Simulation summary

Within DFT-r2SCAN, AuAg3Rb2Cs2S2Se2 (space group P1) is found to have an energy of mixing from CsRbAg2SSe and CsRbAu2SSe in the Amm2 structure of -4.973 meV/atom.